Computed values

Within PBEsol, AlN with 4.17% cation-site Y doping in the layered-hexagonal (h-BN-type) phase, layers held planar (unstressed, disorder represented by a single Al46Y2N48 quasirandom cell) (remark: not checked against measurements) is found to have a lattice constant a of 3.331 Å and a lattice constant c of 4.191 Å.